Task: estimate the PBEsol + Boltzmann transport with a constant mean free path result for LaPtSi2 [Cmcm, no. 63] (r2SCAN cell and atomic positions, with b > a > c) (remark: not checked against measurements).
Answer: transverse ordinary magnetoresistance Δρ/ρ_0 (three-axis mean, B × mean free path = 100 T·nm) 2.1 %, transverse ordinary magnetoresistance Δρ/ρ_0 (three-axis mean, B × mean free path = 1000 T·nm) 48 %, longitudinal orbital MR ratio [ρ(B) − ρ(0)]/ρ(0) at Bℓ = 100 T nm, three-axis mean 0.74 % and longitudinal orbital MR ratio [ρ(B) − ρ(0)]/ρ(0) at Bℓ = 1000 T nm, three-axis mean 14 %

Q: What does r2SCAN + SOC + Boltzmann transport with a constant mean free path give for La2Zn5Sn [Cmcm, no. 63] (geometry optimized at the r²SCAN level, axis convention a < c < b) (remark: not checked against measurements)?
A: The transverse ordinary magnetoresistance Δρ/ρ_0 (three-axis mean, B × mean free path = 100 T·nm) is 3.7 %, the transverse ordinary magnetoresistance Δρ/ρ_0 (three-axis mean, B × mean free path = 1000 T·nm) is 84 %, the longitudinal orbital MR ratio [ρ(B) − ρ(0)]/ρ(0) at Bℓ = 100 T nm, three-axis mean is 1.5 % and the longitudinal orbital MR ratio [ρ(B) − ρ(0)]/ρ(0) at Bℓ = 1000 T nm, three-axis mean is 30 %.